With LDA, we obtain for ordered Hf0.5Zr0.5C (No. 123) ([100] axis strained uniaxially by -3%) (remark: without LO-TO splitting) an ω_max(Γ) of 572 1/cm. With AM05, we obtain for α-lithium nitride (biaxial ε∥ = +0.5%, (0001) plane) (remark: without LO-TO splitting) an ω_max(Γ) of 689 1/cm. With SevenNet-0 (machine-learned potential), we obtain for Co1 Er1 Mn1 Si2 (No. 119) (remark: not the ground state; without LO-TO splitting) an ω_max(Γ) of 361 1/cm. Calculations on Ca2TiFeO6 (P4/mmm) with PET-OMat-S (machine-learned potential) (remark: without LO-TO splitting) yield an ω_max(Γ) of 684 1/cm. Calculations on HfVMo2N4 (Pmm2) with SevenNet-0 (machine-learned potential) (remark: without LO-TO splitting) yield an ω_max(Γ) of 555 1/cm. Calculations on Co2 Ti2 Zr1 (No. 139) with MACE-MPA-0 (machine-learned potential) (remark: doubtful: it relaxed to a cell whose proportions differ from the given one's by over 8%; without LO-TO splitting) yield an ω_max(Γ) of 284 1/cm. With PBE, we obtain for Hg1 S1 Te1 Zn1 (No. 160) (at a pressure of 8 GPa) (remark: without LO-TO splitting) an ω_max(Γ) of 330 1/cm. Calculations on Ge1 O8 Si2 Zr1 (No. 5) with SevenNet-l3i5+D3(BJ) (machine-learned potential) (remark: without LO-TO splitting) yield an ω_max(Γ) of 1043 1/cm.